[SCAN] Ge2LuSc (Pm, #6) (remark: doubtful: it includes the strain energy of another functional's geometry): mixing enthalpy with respect to Cmcm ScGe and Cmcm LuGe = 4.434 meV per atom